Computed values

crystal	symmetry	functional	remark	electron band mass [mₑ]
BaMg2O8P2	R-3, no. 148	N12	-	0.47
ordered Cd0.4Zn0.6S0.4Se0.6	R3m, no. 160	AM05	-	0.10
ordered Sr0.5Ca0.5S	R-3m, no. 166	DFT-r2SCAN	-	0.42
ordered Ba0.5Sr0.5SnTe2	P2/m, no. 10	WC	-	0.19
Br2Cl2Cs2Pt	Pmm2, no. 25	HISS	-	0.89
CaLiP	P6_3/mmc, no. 194	DFT-r2SCAN	-	0.51
ordered AlP0.875As0.125	F-43m, no. 216	DFT-PBEsol	-	0.30
Ge2NiPtZr2	R3m, no. 160	DFT-r2SCAN	-	1.31
ZnAlPSe	R3m	DFT (LDA)	doubtful	0.35
KNa2P	Pmmn, no. 59	DFT-PBEsol	doubtful: the gap is so narrow that the bands may be inverted	0.09
CdCuGaS3	Cm, no. 8	DFT-HSE06	-	0.18
Br4ClNbRb2Se	I4mm, no. 107	r2SCAN+D3(BJ)-ATM	doubtful	1.39
BrClH4O2Sr	Cm, no. 8	DFT-HSE06	doubtful: it relaxed to a cell whose proportions differ from the given one's by over 8%	0.46
AlCoH2O4	Cm, no. 8	r2SCAN+rVV10	doubtful	0.83
PtS6Sn2	P-31m, no. 162	rVV10	-	0.67
chalcopyrite BeGeN2	-	DFT-r2SCAN	-	0.37
ordered Cd0.8Zn0.2S0.2Te0.8	R3m, no. 160	DFT-r2SCAN	-	0.11
Bi3Cd2CsMg2	P4mm, no. 99	AK13	-	0.19
Cu2HfSe5Sr2	C2/m, no. 12	DFT-r2SCAN	doubtful: the gap is so narrow that the bands may be inverted	0.38
Cd2Se4Sn	I-42m, no. 121	DFT-PBEsol	-	0.12
cristobalite-like germanium(IV) selenide	I-42d, no. 122	DFT-r2SCAN	-	0.74
InS3Y	R3c, no. 161	BEEF-vdW	-	0.42
BeK2P2Rb2	R-3m, no. 166	DFT-r2SCAN	-	0.32
RbLiZnO2	P3m1	DFT-r2SCAN	-	0.32